- C3H3BrO2 in Cmc21, #36, 1 GPa: rVV10 conduction-band effective mass 2.79 m_e
- CH4N2Se in P21212, #18: optB88-vdW conduction-band effective mass 1.29 m_e
- GaLi3N2 in Ia-3, #206: SG4 conduction-band effective mass 0.33 m_e
- CrF6Hf in I4/mmm, #139, 9 GPa: DFT-r2SCAN magnetic moment per atom 0.50 μB/atom